Calculated properties

At the rev-vdW-DF2 level, NH + O → OH + N, all adsorbed, on Si-terminated HfSi(210) (axes b < c < a) shows a N-H distance in the transition state (breaking bond) of 1.48 Å, a H-O distance in the transition state (forming bond) of 1.15 Å, a magnitude of the transition state's imaginary frequency (rigid slab) of 1056 cm-1, a net Bader charge on the adsorbate in the transition state of -2.66 e and a zero-point correction to the forward barrier of -0.12 eV. According to rev-vdW-DF2, the reaction NH3* + O* → NH2* + OH* on Al-terminated D023-ZrAl3(110) (remark: the barrier may be too low, as DFT didn't follow the whole path) has a N-H distance in the transition state (breaking bond) of 1.51 Å, a H-O distance in the transition state (forming bond) of 1.14 Å, a magnitude of the transition state's imaginary frequency (rigid slab) of 552 cm-1, a net Bader charge on the adsorbate in the transition state of -1.75 e and a zero-point correction to the forward barrier of -0.13 eV.